Calculated properties

Within HSE06 on r2SCAN geometries, a Ga atom (bonded to 4 O; 3.66 Å from the defect) at interstitial H (charge -1; as a hydroxyl; nearest metals In at 2.6 Å, Ga at 2.6 Å, Ga at 3.1 Å, In at 3.3 Å and Ga at 3.4 Å) in InGaZnO4 (amorphous, low density, 5.53 g/cm³) (remark: such values missed their lab check; a learned potential made the glass; metals trap two of the electrons, and in HSE06 such forms are almost never as stable as charge +1) is found to have a ⁷¹Ga C_Q of -12.7 MHz.